Calculated properties

| Compound | Space group | System | Method | Result |
|---|---|---|---|---|
| LaCu2GaGe | No. 107 | - | GGA-PBEsol | room-temperature resistivity 14.2 μΩ-cm |
| LaCu2Si3 | No. 191 | - | MACE-MPA-0 (machine-learned potential) | bulk modulus B 94 GPa |
| Ba3ZnCdSb4 | Cm | - | LDA+U | volume 32.0 A^3/atom |
| NbWCr2 | No. 225 | - | r²SCAN | elastic constant C44 75.51 GPa; Poisson's ratio ν_H in the Hill approximation 0.327; polycrystalline longitudinal elastic wave velocity v_l 5.947 km/s; speed of sound (shear waves, polycrystal) 3.018 km/s; θ_D from elastic constants 416.9 K |
| Ba6SiGeO2 | No. 44 | at 2 GPa | HSE06 | computed band-gap energy 0.27 eV |
| Sr2Ni2Ru2Si3Ge | No. 5 | +0.75% biaxial strain in the (001) plane | HSE12s+SOC | volume 17.7 A^3/atom |
| In2CrN3 | No. 12 | - | PET-OMat-S (machine-learned potential) | polycrystalline shear modulus in the Voigt-Reuss-Hill approximation 94.11 GPa; E_VRH 239.8 GPa; maximum zone-centre vibrational frequency of the computational cell 611.2 1/cm; Poisson's ratio ν_H in the Hill approximation 0.274; polycrystalline longitudinal elastic wave velocity v_l 6.349 km/s; speed of sound (shear waves, polycrystal) 3.543 km/s |
| V4Cu2CN | P-3m1 | - | r²SCAN | 300 K lattice-scattering resistivity in the basal plane 67.25 μΩ-cm; e-ph resistivity at 300 K (I ∥ c) 42.95 μΩ-cm; λ_ep 0.785; electron mean free path at 300 K 2.101 nm |